{"formula": "monoclinic K₂TeSOF₄", "sg": "Cm", "case": "same cell size and shape as Rb₂TeSOF₄", "xc": "DD-RSH-CAM+SOC", "calculated band gap [eV]": 5.95}